Simulation summary

I5P (P4/nmm), pressurized to 8 GPa | rev-vdW-DF2 (remark: doubtful) | N(E) within ~0.4 eV of EF: 0.567 states/eV per atom
Fe5Ge (P-3m1), (11-20)-plane biaxial strain: -0.5% | PBEsol | average volume per atom: 11 Å³ per atom
Cd4HfO8Si (P2/m) | SevenNet-l3i5+D3(BJ) (machine-learned potential) | G_VRH: 49.31 GPa | isotropic Young's modulus in the Voigt–Reuss–Hill (VRH) scheme: 133.8 GPa | ν_VRH: 0.356 | polycrystalline longitudinal sound velocity: 5.362 km s⁻¹ | vt (polycrystal): 2.534 km s⁻¹ | Debye temperature from elastic constants: 369.6 K
Pb2SeTe, sheet | HSE06 | calculated band gap Eg: 1.3 eV